First-principles data

## In3Ga3PAs5 (R3)
GGA-PBEsol results
remark: doubtful
calculated band gap: 0.0 eV

## RbLaS2 (11-20) surface (R-3m), 4.3-Å-thick slab
WC results
E_surf: 0.6 J/m²

## LaNb2Fe9 (C2/m), Hf incorporated on the Nb sublattice, substituted fraction x = 1/6
GGA-PBEsol results
electronic density of states near the Fermi level (within about 0.4 eV): 1.143 states/eV per atom
spin polarization near the Fermi level: -16.84 %
total magnetic moment per cell: 40.6 μB
maximum site-projected spin moment: 2.160 μB

## Mg3Pd4In2 (P-3m1), Ga substituting for In, 1 in 8
r²SCAN results
unit-cell edge length a: 4.508 Å
unit cell dimension c: 8.591 Å
mean dopant-site bond length (CN = 14): 2.917 Å
atomic volume change ΔΩ/Ω_0: -1.111 %

## MnPd4 (I4/m)
GGA-PBEsol results
remark: not the ground state
electronic density of states near the Fermi level (within about 0.2 eV): 1.136 states/eV per atom
spin polarization near the Fermi level: 18.42 %
maximum site-projected spin moment: 3.983 μB

## In3AsSb2 (Cmc21)
r²SCAN results
unit-cell edge length a: 5.892 Å
unit-cell parameter b: 6.142 Å
unit cell dimension c: 18.02 Å
crystallographic density D_x: 6.750 g/cm^3
mean NN distance: 2.833 Å
minimum atomic pair distance r_min: 2.684 Å

## TlPbBr3 (110) surface (Cmcm), 12.4-Å-thick slab
HSE results
calculated band gap: 3.6 eV

## NiCu2Al (R3m), (11-20) surface, 7.9 Å film
HSE results
remark: doubtful: it includes the strain energy of another functional's geometry
E_surf: 1.5 J/m²